Computed values

PBEsol + Landauer transport gives S guest atoms at the symmetric (11-24)[1-100] tilt boundary of hcp Ru (interstitial site, solute coverage 1.55 atoms/nm²) (remark: the same calculation in r2SCAN missed its lab check on pure metals' clean boundaries; may not be converged) a specific resistance added to the clean boundary's of -0.076 fΩ m², a specific resistance of 0.666 fΩ m², a mean electron reflection probability of 53.9 % and a Landauer conductance per area of 0.8103 ×10¹⁵ S/m².
RPBE//rev-vdW-DF2 predicts that the reaction 2 [Al(CH3)2Cl]2(g) + NiCl2(g) → NiAl(s) + 3 Al(CH3)Cl2(g) + 5 CH3(g) (remark: this method missed its lab check, putting depositions too far uphill) has a reaction free energy with each gas at 1 bar (400 °C) of 0.71 eV.